Simulation summary

When the point defect V_Ti^0 (site 3 of 3) in orthorhombic Ti3NbSi4 (Pmmm, #47) (-1.2% biaxial epitaxial strain on (001) (ordered-phase indexing), 32-atom simulation cell) is calculated with DFT-PBEsol, the density of states N(E) averaged over approximately EF ± 0.4 eV is 0.597 states/eV per atom.